Simulation summary

Compound; Symmetry; Functional; Result
cubic CaRuO3; Pm-3m; PBEsol+SOC; "density of states within about 0.2 eV of the Fermi energy 0.613 states/eV per atom; maximum local spin moment 0.922 Bohr magnetons; maximum absolute site-resolved orbital moment m_orb 0.029 Bohr magnetons"
BaPtNiAl5; #44; r2SCAN; density of states within about 0.2 eV of the Fermi energy 0.298 states/eV per atom